an O vacancy with added NH near the interface of monoclinic HfO2(001) on amorphous SiO2, 2.0 Å into the amorphous SiO2 from interface 1 | TASK (remark: one site in one model; includes a wider rearrangement of the stack; the same calculation in HSE06 missed its lab check) | transition level above valence band of monoclinic HfO2 (+4/+3): 0.06 eV